B2GP-PLYP-D3(BJ)//ωB97X-D3(BJ) predicts that the gas-phase ion-pair formation e⁻ + Ti(CF3)(OMe)3 → Ti(OMe)3⁺ + CF3⁻ + e⁻ (remark: not checked against measurements) has a 0 K thermochemical threshold energy of 7.47 eV. ωB97M-V//ωB97X-D3(BJ) predicts that the gas-phase dissociative electron attachment e⁻ + Ga(C5Me5) → Ga⁻ + C5Me5 (remark: not checked against measurements; an atom's spin-orbit lowering may be too small) has a 0 K thermochemical threshold energy of 3.16 eV. B2GP-PLYP-D3(BJ)//ωB97X-D3(BJ) gives the gas-phase EI fragmentation pathway TaCl₂ + e⁻ → TaCl + Cl⁺ + 2e⁻ (remark: not checked against measurements; includes a large, rough spin-orbit shift; a ground state's spin is unsure; spin-contaminated) a 0 K thermochemical threshold energy of 18.04 eV. CCSD(T)//ωB97X-D3(BJ) predicts that dissociative electron capture by gaseous GeH₂Br to give GeHBr + H⁻ (remark: not checked against measurements) has a 0 K thermochemical threshold energy of 1.20 eV. r2SCAN-D4//ωB97X-D3(BJ) gives the gas-phase dissociative electron attachment e⁻ + AlH(OtBu) → AlH + OtBu⁻ (remark: not checked against measurements) a 0 K thermochemical threshold energy of 1.95 eV. ωB97M-V//ωB97X-D3(BJ) gives the gas-phase dissociative electron attachment e⁻ + Mo(CO)4(CNMe) → Mo(CO)3(CNMe)⁻ + CO (CNMe: methyl isocyanide) (remark: not checked against measurements) a 0 K thermochemical threshold energy of 0.45 eV. PBE0-D3(BJ)//ωB97X-D3(BJ) gives gas-phase negative ion formation via e⁻ + WCl₄Br → WCl₃Br⁻ + Cl (remark: not checked against measurements) a 0 K thermochemical threshold energy of 0.61 eV. ωB97M-V//ωB97X-D3(BJ) predicts that the gas-phase EI fragmentation pathway BH₃(OH₂) + e⁻ → BH₂(OH₂) + H⁺ + 2e⁻ (remark: not checked against measurements) has a 0 K thermochemical threshold energy of 17.87 eV. PBE0-D3(BJ)//ωB97X-D3(BJ) predicts that the gas-phase EI fragmentation pathway GeH₃(SH) + e⁻ → GeH₂(SH) + H⁺ + 2e⁻ (remark: not checked against measurements) has a 0 K thermochemical threshold energy of 16.93 eV. CCSD(T)//ωB97X-D3(BJ) gives the gas-phase ion-pair formation e⁻ + LiCl → Li⁺ + Cl⁻ + e⁻ (remark: not checked against measurements) a 0 K thermochemical threshold energy of 6.64 eV. CCSD(T)//ωB97X-D3(BJ) gives the gas-phase EI fragmentation pathway SiBr₂ + e⁻ → SiBr + Br⁺ + 2e⁻ (remark: not checked against measurements) a 0 K thermochemical threshold energy of 15.30 eV. B2GP-PLYP-D3(BJ)//ωB97X-D3(BJ) predicts that the gas-phase dissociative ionization e⁻ + BCl(NMe2) → B(NMe2) + Cl⁺ + 2 e⁻ (remark: not checked against measurements) has a 0 K thermochemical threshold energy of 16.67 eV. CCSD(T)//ωB97X-D3(BJ) gives the reaction OsBr₄(g) + e⁻ → OsBr₃⁺(g) + Br⁻(g) + e⁻ (remark: not checked against measurements; a ground state's spin is unsure) a 0 K thermochemical threshold energy of 7.67 eV. r2SCAN-D4//ωB97X-D3(BJ) predicts that the gas-phase dissociative ionization e⁻ + Ta(NtBu)H → Ta(NtBu)⁺ + H + 2 e⁻ (remark: not checked against measurements; a ground state's spin is unsure; lacks the spin-orbit correction) has a 0 K thermochemical threshold energy of 9.46 eV. r2SCAN-D4//ωB97X-D3(BJ) gives gas-phase negative ion formation via e⁻ + VOBr → VBr⁻ + O (remark: not checked against measurements; a ground state's spin is unsure) a 0 K thermochemical threshold energy of 5.55 eV. ωB97M-V//ωB97X-D3(BJ) predicts that the gas-phase dissociative ionization e⁻ + SnMeF3 → SnMeF2 + F⁺ + 2 e⁻ (remark: not checked against measurements) has a 0 K thermochemical threshold energy of 22.29 eV. r2SCAN-D4//ωB97X-D3(BJ) gives the gas-phase dissociative electron attachment e⁻ + MoCpH(CO) → MoH(CO) + Cp⁻ (remark: not checked against measurements) a 0 K thermochemical threshold energy of 2.13 eV. r2SCAN-D4//ωB97X-D3(BJ) predicts that dissociative electron capture by gaseous C₂H₅I to give CH₃CHI + H⁻ (parent molecule: iodoethane) (remark: not checked against measurements) has a 0 K thermochemical threshold energy of 3.25 eV. r2SCAN-D4//ωB97X-D3(BJ) gives the gas-phase ion-pair formation e⁻ + WCl5(NHMe2) → WCl4(NHMe2)⁺ + Cl⁻ + e⁻ (remark: not checked against measurements) a 0 K thermochemical threshold energy of 6.58 eV. r2SCAN-D4//ωB97X-D3(BJ) predicts that dissociative electron ionisation of an isolated ScCl₃(CO) molecule into ScCl₃⁺, neutral CO and 2 outgoing electrons (remark: not checked against measurements) has a 0 K thermochemical threshold energy of 11.36 eV. r2SCAN-D4//ωB97X-D3(BJ) gives dissociative electron capture by gaseous WOCl₄(OH₂) to give WCl₄(OH₂) + O⁻ (remark: not checked against measurements) a 0 K thermochemical threshold energy of 4.82 eV. CCSD(T)//ωB97X-D3(BJ) gives gas-phase negative ion formation via e⁻ + CoBr₂ → CoBr⁻ + Br (remark: not checked against measurements; a ground state's spin is unsure) a 0 K thermochemical threshold energy of 2.19 eV. B2GP-PLYP-D3(BJ)//ωB97X-D3(BJ) gives the reaction SeBr₂(g) + e⁻ → SeBr⁺(g) + Br⁻(g) + e⁻ (remark: not checked against measurements) a 0 K thermochemical threshold energy of 7.76 eV. r2SCAN-D4//ωB97X-D3(BJ) predicts that the gas-phase dissociative ionization e⁻ + CuCl(NH3) → CuCl⁺ + NH3 + 2 e⁻ (remark: not checked against measurements) has a 0 K thermochemical threshold energy of 11.79 eV.